Crystal; Space group; Case; Functional; Remark; Result
NbMoN₂; P6̄m2; -; PBEsol; -; "a 2.929 angstrom; c-axis length 5.434 angstrom; ρ_calc 8.918 g/cc; mean nearest-neighbour distance 2.163 angstrom"
Pb₂TiSnO₆; P4/mmm; -; PBE; -; atomic volume 13 Å³/atom
Zr₂SnTiO₈; I4̄2m; -; PBE; doubtful: the cell is unstable against strain in DFT; "second-order elastic constant C11 365.1 GPa; second-order elastic constant C12 137.5 GPa; second-order elastic constant C13 90.58 GPa; second-order elastic constant C33 213.2 GPa; second-order elastic constant C44 10.75 GPa"
Co5NiSi3; Amm2; on the lattice of Pt5NiSi3; LDA; -; "density of states within about 0.2 eV of the Fermi energy 1.448 states/eV per atom; spin polarisation near the Fermi level -73.66 %; largest on-site spin moment 1.306 μB"